Simulation summary

Within MACE-MPA-0 (machine-learned potential), Ti2GeO6 [C222] (remark: doubtful: the cell and its end members may not have kept one structure) is found to have an energy of mixing from TiO2 and GeO2 in the P6222 structure of -23.02 meV/atom.
Within HSE03, orthorhombic TiGe2O6 [C222, #21] (remark: doubtful: it includes the strain energy of another functional's geometry) is found to have an energy of mixing from TiO2 and GeO2 in the P6222 structure of -18.01 meV/atom.